An O atom (bonded to 3 Ga; 3.05 Å from the defect) at an O vacancy with one H 4.3 Å away (charge +1; as H on metal; the missing O was bonded to 1 In and 2 Ga; the metals nearest to the vacant site are Ga at 1.9 Å, In at 2.0 Å, Ga at 2.3 Å, In at 2.9 Å and Ga at 3.5 Å) in amorphous In-Ga-O with In:Ga = 1:2 was studied in LAK on r²SCAN geometries (remark: such values missed their lab check; a learned potential made the glass), where its quadrupole coupling C_Q of ¹⁷O equals 6.15 MHz.

Within HSE06 on r²SCAN geometries, an O atom (bonded to 4 In; 3.99 Å from the defect) at interstitial H (charge -1; as H on metal; nearest metals In at 1.8 Å, In at 1.9 Å, Zn at 2.6 Å, In at 3.2 Å and Zn at 3.5 Å) in amorphous In-Zn-O with In:Zn = 2:1 (remark: such values missed their lab check; a learned potential made the glass; usually not the lowest form at this charge) is found to have a quadrupole coupling C_Q of ¹⁷O of -1.39 MHz.

An O atom (bonded to 2 In and 1 Ga; 1.70 Å from the defect) at interstitial H (charge -1; as a hydroxyl; nearest metals Ga at 2.5 Å, In at 2.7 Å, In at 2.8 Å, In at 3.0 Å and Ga at 3.0 Å) in non-crystalline In–Ga–Zn oxide with [In]:[Ga]:[Zn] = 2:3:1 was studied in r2SCAN (remark: such values missed their lab check; a learned potential made the glass; it may ionize in a larger cell; metals trap two of the electrons, and in HSE06 such forms are almost never as stable as charge +1), where its quadrupole coupling C_Q of ¹⁷O equals -3.21 MHz and its field-gradient asymmetry η equals 0.77.

An O atom (bonded to 2 In, 1 Ga and 1 Zn; 3.35 Å from the defect) at interstitial H (charge +1; as a hydroxyl; nearest metals In at 2.6 Å, In at 2.6 Å, Ga at 2.6 Å, Ga at 2.7 Å and In at 3.0 Å) in amorphous In-Ga-Zn oxide (In:Ga:Zn = 3:2:1) was studied in HSE06 on r²SCAN geometries (remark: such values missed their lab check; a learned potential made the glass), where its quadrupole coupling C_Q of ¹⁷O equals 3.41 MHz.

Within r2SCAN, an O atom (bonded to 2 Ga and 1 Zn; 3.70 Å from the defect) at an O vacancy with one H 2.5 Å away (charge -1; as H on metal; the missing O was bonded to 2 In and 2 Zn; the metals nearest to the vacant site are In at 1.7 Å, Zn at 1.8 Å, In at 2.1 Å, Zn at 2.3 Å and Ga at 3.4 Å) in low-density a-InGaZnO4 model with ρ = 5.24 g·cm⁻³ (remark: such values missed their lab check; a learned potential made the glass; it may ionize in a larger cell; metals trap two of the electrons, and in HSE06 such forms are almost never as stable as charge +1) is found to have a quadrupole coupling C_Q of ¹⁷O of 4.37 MHz and a field-gradient asymmetry η of 0.68.

Within r2SCAN, an O atom (bonded to 1 In and 2 Ga; 2.87 Å from the defect) at an O vacancy (charge +2; the missing O was bonded to 3 Ga; nearest metals Ga at 2.4 Å, Ga at 2.8 Å, Ga at 2.9 Å, Ga at 3.2 Å and Ga at 3.3 Å) in amorphous In-Ga-Zn oxide (In:Ga:Zn = 1:4:1) (remark: such values missed their lab check; a learned potential made the glass; includes a lasting rearrangement of the glass) is found to have a quadrupole coupling C_Q of ¹⁷O of 5.09 MHz and a field-gradient asymmetry η of 0.68.

Within HSE06 on r²SCAN geometries, an O atom (bonded to 2 In and 1 Ga; 3.83 Å from the defect) at an O vacancy (charge 0; the missing O was bonded to 3 In and 1 Zn; nearest metals Zn at 1.5 Å, In at 2.1 Å, In at 2.1 Å, In at 2.6 Å and In at 3.5 Å) in non-crystalline In–Ga–Zn oxide with [In]:[Ga]:[Zn] = 2:1:1 (remark: such values missed their lab check; a learned potential made the glass; it may ionize in a larger cell) is found to have a quadrupole coupling C_Q of ¹⁷O of 5.53 MHz.

Within r2SCAN, an O atom (bonded to 1 Ga and 2 Zn at 1.81 to 1.98 Å) (the higher in coupling of 2 such) in amorphous Ga-Zn oxide (Ga:Zn = 1:2) (defect-free, quenched sample 4) (remark: such values missed their lab check; a learned potential made the glass) is found to have a quadrupole coupling C_Q of ¹⁷O of 5.17 MHz and a field-gradient asymmetry η of 0.66.

Within r2SCAN, an O atom (bonded to 3 In; 3.42 Å from the defect) at interstitial H (charge -1; as a hydroxyl; nearest metals Zn at 2.5 Å, Zn at 2.6 Å, In at 2.7 Å, In at 2.7 Å and In at 2.8 Å) in amorphous In-Zn-O with In:Zn = 5:1 (remark: such values missed their lab check; a learned potential made the glass; it may ionize in a larger cell; metals trap two of the electrons, and in HSE06 such forms are almost never as stable as charge +1) is found to have a quadrupole coupling C_Q of ¹⁷O of 4.17 MHz and a field-gradient asymmetry η of 0.47.

An O atom (bonded to 2 In and 1 Ga at 1.82 to 2.15 Å) in amorphous In-Ga-O with In:Ga = 3:1 (pristine structure from quench run 6) was studied in r2SCAN (remark: such values missed their lab check; a learned potential made the glass), where its quadrupole coupling C_Q of ¹⁷O equals 5.48 MHz and its field-gradient asymmetry η equals 0.46.

Within HSE06 on r²SCAN geometries, an O atom (bonded to 1 Ga and 3 Zn; 2.83 Å from the defect) at an O vacancy holding two H (charge 0; as two H on metals; the missing O was bonded to 1 Ga and 3 Zn; nearest metals Ga at 1.6 Å, Zn at 2.1 Å, Zn at 2.2 Å, Zn at 3.0 Å and Zn at 3.5 Å) in amorphous Ga-Zn-O with Ga:Zn = 1:5 (remark: such values missed their lab check; a learned potential made the glass; includes a lasting rearrangement of the glass) is found to have a quadrupole coupling C_Q of ¹⁷O of 3.39 MHz.

Within LAK on r²SCAN geometries, an O atom (bonded to 2 In and 2 Ga; 3.56 Å from the defect) at interstitial H (charge +1; as a hydroxyl; nearest metals Ga at 2.3 Å, Ga at 2.5 Å, Ga at 2.7 Å, In at 2.9 Å and In at 3.1 Å) in amorphous In-Ga-O with In:Ga = 1:5 (remark: such values missed their lab check; a learned potential made the glass) is found to have a quadrupole coupling C_Q of ¹⁷O of 2.43 MHz.

An O atom (bonded to 1 In and 2 Ga; 3.89 Å from the defect) at interstitial H (charge -1; as H on metal; nearest metals In at 1.7 Å, Ga at 2.7 Å, In at 2.8 Å, Ga at 2.8 Å and Ga at 3.4 Å) in amorphous In-Ga-O with In:Ga = 1:1 was studied in r2SCAN (remark: such values missed their lab check; a learned potential made the glass; usually not the lowest form at this charge), where its quadrupole coupling C_Q of ¹⁷O equals 3.96 MHz and its field-gradient asymmetry η equals 0.53.

Within r2SCAN, an O atom (neighbours Zn at 1.93 Å (which has 3 O), Zn at 2.05 Å (5 O), Ga at 2.06 Å (5 O), In at 2.19 Å (5 O); 2.49 Å from the defect) at an O vacancy holding one H (charge +1; as H on metal; the missing O was bonded to 1 In, 1 Ga and 1 Zn; nearest metals Ga at 1.7 Å, Zn at 1.8 Å, In at 2.3 Å, Zn at 3.4 Å and In at 3.5 Å) in non-crystalline In–Ga–Zn oxide with [In]:[Ga]:[Zn] = 5:1:3 (remark: such values missed their lab check; a learned potential made the glass) is found to have a quadrupole coupling C_Q of ¹⁷O of 2.42 MHz and a field-gradient asymmetry η of 0.46.

An O atom (bonded to 1 In, 1 Ga and 1 Zn; to 2 In and 1 Ga without the defect; 3.21 Å from the defect) at interstitial H (charge -1; as a hydroxyl; nearest metals Zn at 2.4 Å, In at 2.7 Å, In at 2.8 Å, In at 2.8 Å and Ga at 3.4 Å) in non-crystalline In–Ga–Zn oxide with [In]:[Ga]:[Zn] = 4:2:3 was studied in LAK on r²SCAN geometries (remark: such values missed their lab check; a learned potential made the glass; it may ionize in a larger cell; metals trap two of the electrons, and in HSE06 such forms are almost never as stable as charge +1; includes a lasting rearrangement of the glass; the sign means little, as η is near 1), where its quadrupole coupling C_Q of ¹⁷O equals -3.69 MHz.

Within r2SCAN, an O atom (bonded to 2 In and 2 Zn; 2.86 Å from the defect) at an O vacancy (charge 0; the missing O was bonded to 2 In, 1 Ga and 1 Zn; nearest metals Ga at 1.6 Å, In at 1.9 Å, Zn at 2.3 Å, In at 2.7 Å and Ga at 3.0 Å) in non-crystalline In–Ga–Zn oxide with [In]:[Ga]:[Zn] = 1:1:2 (remark: such values missed their lab check; a learned potential made the glass; includes a lasting rearrangement of the glass) is found to have a quadrupole coupling C_Q of ¹⁷O of 1.83 MHz and a field-gradient asymmetry η of 0.23.

An O atom (bonded to 3 Ga; 2.26 Å from the defect) at an O vacancy (charge +2; the missing O was bonded to 3 Ga; nearest metals Ga at 1.8 Å, Ga at 2.0 Å, Ga at 2.4 Å, Ga at 3.2 Å and Ga at 3.2 Å) in amorphous Ga-Zn oxide (Ga:Zn = 5:1) was studied in HSE06 on r²SCAN geometries (remark: such values missed their lab check; a learned potential made the glass), where its quadrupole coupling C_Q of ¹⁷O equals 5.30 MHz.

An O atom (bonded to 2 Ga and 1 Zn; 2.76 Å from the defect) at interstitial H (charge -1; as H on metal; nearest metals Ga at 1.6 Å, Zn at 1.7 Å, Zn at 2.7 Å, Ga at 2.7 Å and Ga at 3.2 Å) in amorphous Ga-Zn-O with Ga:Zn = 1:1 was studied in LAK on r²SCAN geometries (remark: such values missed their lab check; a learned potential made the glass; usually not the lowest form at this charge; includes a lasting rearrangement of the glass), where its quadrupole coupling C_Q of ¹⁷O equals 5.15 MHz.

Within LAK on r²SCAN geometries, an O atom (bonded to 1 Ga and 3 Zn; 2.57 Å from the defect) at an O vacancy (charge 0; the missing O was bonded to 1 In, 1 Ga and 2 Zn; nearest metals Zn at 1.6 Å, Zn at 1.7 Å, In at 2.2 Å, Ga at 2.4 Å and Zn at 2.8 Å) in non-crystalline In–Ga–Zn oxide with [In]:[Ga]:[Zn] = 1:3:6 (remark: such values missed their lab check; a learned potential made the glass; the sign means little, as η is near 1) is found to have a quadrupole coupling C_Q of ¹⁷O of -2.32 MHz.

Within HSE06 on r²SCAN geometries, an O atom (bonded to 4 In at 2.20 to 2.25 Å) in amorphous In2O3 (defect-free, quenched sample 7) (remark: such values missed their lab check; a learned potential made the glass; the sign means little, as η is near 1) is found to have a quadrupole coupling C_Q of ¹⁷O of -1.57 MHz.

Within HSE06 on r²SCAN geometries, an O atom (bonded to 1 In, 1 Ga and 1 Zn; to 1 In, 1 Ga and 2 Zn without the defect; 2.63 Å from the defect) at an O vacancy holding one H (charge +1; as H on metal; the missing O was bonded to 2 In, 1 Ga and 1 Zn; nearest metals Ga at 1.7 Å, In at 2.2 Å, In at 2.5 Å, Zn at 2.5 Å and Ga at 3.2 Å) in non-crystalline In–Ga–Zn oxide with [In]:[Ga]:[Zn] = 2:1:3 (remark: such values missed their lab check; a learned potential made the glass) is found to have a quadrupole coupling C_Q of ¹⁷O of 5.44 MHz.

Within HSE06 on r²SCAN geometries, an O atom (bonded to 4 In; 3.78 Å from the defect) at an O vacancy with one H 2.9 Å away (charge -1; as H on metal; the missing O was bonded to 2 In, 1 Ga and 1 Zn; the metals nearest to the vacant site are In at 1.4 Å, Ga at 1.7 Å, In at 2.5 Å, Zn at 2.5 Å and In at 3.6 Å) in non-crystalline In–Ga–Zn oxide with [In]:[Ga]:[Zn] = 3:1:1 (remark: such values missed their lab check; a learned potential made the glass; metals trap two of the electrons, and in HSE06 such forms are almost never as stable as charge +1) is found to have a quadrupole coupling C_Q of ¹⁷O of 2.40 MHz.

An O atom (bonded to 1 In, 1 Ga and 2 Zn; 3.95 Å from the defect) at an O vacancy (charge +2; the missing O was bonded to 1 In, 1 Ga and 2 Zn; nearest metals Zn at 2.1 Å, Zn at 2.3 Å, Ga at 2.3 Å, In at 2.6 Å and Ga at 2.9 Å) in amorphous In-Ga-Zn oxide (In:Ga:Zn = 1:1:4) was studied in LAK on r²SCAN geometries (remark: such values missed their lab check; a learned potential made the glass), where its quadrupole coupling C_Q of ¹⁷O equals -2.39 MHz.

An O atom (bonded to 1 In and 2 Ga at 1.82 to 2.15 Å) in amorphous In-Ga-O with In:Ga = 2:1 (pristine structure from quench run 3) was studied in HSE06 on r²SCAN geometries (remark: such values missed their lab check; a learned potential made the glass), where its quadrupole coupling C_Q of ¹⁷O equals 5.95 MHz.

An O atom (bonded to 2 Ga; 2.51 Å from the defect) at interstitial H (charge -1; as H on metal; nearest metals Ga at 1.6 Å, Ga at 2.5 Å, Ga at 2.9 Å, Ga at 3.0 Å and Ga at 3.2 Å) in amorphous Ga-Zn-O with Ga:Zn = 2:1 was studied in HSE06 on r²SCAN geometries (remark: such values missed their lab check; a learned potential made the glass; usually not the lowest form at this charge), where its quadrupole coupling C_Q of ¹⁷O equals -5.60 MHz.

An O atom (bonded to 1 In and 3 Zn; to 2 In and 2 Zn without the defect; 1.51 Å from the defect) at an O vacancy (charge +2; the missing O was bonded to 1 In and 3 Zn; nearest metals Zn at 1.9 Å, Zn at 2.3 Å, In at 2.3 Å, Zn at 2.6 Å and Zn at 2.9 Å) in amorphous In-Zn-O with In:Zn = 1:2 was studied in LAK on r²SCAN geometries (remark: such values missed their lab check; a learned potential made the glass; the sign means little, as η is near 1), where its quadrupole coupling C_Q of ¹⁷O equals 2.87 MHz.

An O atom (bonded to 3 Ga at 1.85 to 1.95 Å) (the highest in coupling of 4 such) in Ga2O3 with an amorphous structure (pristine structure from quench run 7) was studied in r2SCAN (remark: such values missed their lab check; a learned potential made the glass), where its quadrupole coupling C_Q of ¹⁷O equals 5.86 MHz and its field-gradient asymmetry η equals 0.34.

Within HSE06 on r²SCAN geometries, an O atom (bonded to 2 In and 2 Zn; 3.35 Å from the defect) at an O vacancy (charge 0; the missing O was bonded to 2 In and 2 Zn; nearest metals In at 1.2 Å, Zn at 2.0 Å, In at 2.5 Å, Zn at 2.7 Å and Zn at 3.6 Å) in amorphous In-Zn-O with In:Zn = 1:5 (remark: such values missed their lab check; a learned potential made the glass) is found to have a quadrupole coupling C_Q of ¹⁷O of 4.37 MHz.

Within LAK on r²SCAN geometries, an O atom (bonded to 1 In, 1 Ga and 1 Zn; to 1 In, 1 Ga and 2 Zn without the defect; 3.64 Å from the defect) at interstitial H (charge -1; as a hydroxyl; nearest metals Zn at 2.6 Å, Zn at 2.7 Å, In at 2.7 Å, Ga at 3.0 Å and Zn at 3.2 Å) in non-crystalline In–Ga–Zn oxide with [In]:[Ga]:[Zn] = 2:1:2 (remark: such values missed their lab check; a learned potential made the glass; it may ionize in a larger cell; metals trap two of the electrons, and in HSE06 such forms are almost never as stable as charge +1; includes a lasting rearrangement of the glass) is found to have a quadrupole coupling C_Q of ¹⁷O of 4.73 MHz.

Within r2SCAN, an O atom (bonded to 1 In and 2 Ga at 1.86 to 2.21 Å) in amorphous In-Ga-Zn oxide (In:Ga:Zn = 1:2:1) (defect-free, quenched sample 6) (remark: such values missed their lab check; a learned potential made the glass) is found to have a quadrupole coupling C_Q of ¹⁷O of 4.47 MHz and a field-gradient asymmetry η of 0.33.

An O atom (bonded to 1 In and 3 Zn; 3.17 Å from the defect) at an O vacancy with one H 2.4 Å away (charge -1; as H on metal; the missing O was bonded to 1 In and 3 Zn; the metals nearest to the vacant site are In at 1.7 Å, Zn at 1.8 Å, Zn at 2.0 Å, Zn at 2.3 Å and In at 3.3 Å) in amorphous In-Zn-O with In:Zn = 1:3 was studied in HSE06 on r²SCAN geometries (remark: such values missed their lab check; a learned potential made the glass; it may ionize in a larger cell; metals trap two of the electrons, and in HSE06 such forms are almost never as stable as charge +1), where its quadrupole coupling C_Q of ¹⁷O equals -2.58 MHz.

An O atom (bonded to 3 In and 1 Ga; 3.81 Å from the defect) at interstitial H (charge -1; as H on metal; nearest metals In at 1.9 Å, In at 2.1 Å, Ga at 2.3 Å, Ga at 2.6 Å and In at 2.8 Å) in non-crystalline In–Ga–Zn oxide with [In]:[Ga]:[Zn] = 10:1:1 was studied in HSE06 on r²SCAN geometries (remark: such values missed their lab check; a learned potential made the glass; usually not the lowest form at this charge), where its quadrupole coupling C_Q of ¹⁷O equals -2.31 MHz.